Computed values

monoclinic HfO2 [P21/c, No. 14], Nb_Hf–Sn_Hf center, charge 0, spin 1/2, about C1 symmetry, nucleus: Hf with 7 O at 2.05 to 2.26 Å, 4.04 Å from the atom with the most spin
functional: DD-PBE0 on HSE06 geometries
net spin on the atom (in its Voronoi cell): 0.004 electrons

4H-SiC, B_C–Ge_Si center, 4H polytype, charge 0, spin 1/2, on the hexagonal site of Si and the quasi-cubic site of C, about C1 symmetry, nucleus: C with 3 Si at 1.88 to 1.89 Å and 1 Ge at 1.99 Å, 3.16 Å from the atom with the most spin
functional: r2SCAN on HSE06 geometries
net spin on the atom (in its Voronoi cell): 0.110 electrons

ordered Hf0.5Zr0.5O2 [Pc, No. 7], La_Zr–Ti_Hf center, polar orthorhombic phase, Hf and Zr in alternate (001) planes, charge -2, spin 1/2, about C1 symmetry, nucleus: La with 8 O at 2.21 to 2.83 Å, part of the defect, 3.58 Å from the atom with the most spin
functional: r2SCAN on HSE06 geometries
net spin on the atom (in its Voronoi cell): 0.004 electrons

monoclinic ZrO2 [P21/c, No. 14], Cl_O–V_O center, charge +2, spin 1/2, on the O site with 3 Zr at a mean 2.09 Å and the O site with 3 Zr at a mean 2.09 Å, about C1 symmetry, nucleus: Zr with 6 O at 2.03 to 2.28 Å, 3.48 Å from the atom with the most spin
functional: PBEsol on HSE06 geometries
net spin on the atom (in its Voronoi cell): 0.217 electrons

HfSiO4 [I41/amd], F on O's site next to Ti on Hf's site, charge -1, spin 1, about Cs symmetry, nucleus: Si with 4 O at 1.61 to 1.64 Å, 3.61 Å from the atom with the most spin
functional: PBEsol on HSE06 geometries
net spin on the atom (in its Voronoi cell): 0.004 electrons

diamond cubic Si [Fd-3m], Au on Si's site next to interstitial vanadium (V, which isn't a vacancy), charge +2, spin 1, about C2v symmetry, nucleus: Si with 3 Si at 2.35 to 2.39 Å, 1 V at 2.45 Å and 1 Au at 2.48 Å, 2.45 Å from the atom with the most spin, mean of 2 alike
functional: PBEsol on HSE06 geometries
net spin on the atom (in its Voronoi cell): -0.013 electrons